Within r2SCAN+rVV10, the reaction AlCl3(g) → AlCl2* + Cl* (dissociative adsorption; AlCl2 goes to the C atom and Cl to the Si atom) at two bonded surface atoms (bare Si and bare C) on otherwise hydrogen-covered (11-20) face of 4H-SiC (1.07 nm² cell) (remark: the saddle covers only a later part of the step) is found to have a saddle-point distance R(Al···C) of the bond formed in the reaction of 1.99 Å, a saddle-point distance R(Cl···Si) of the bond formed in the reaction of 2.15 Å and a saddle-point distance R(Al···Cl) of the bond broken in the reaction of 2.79 Å.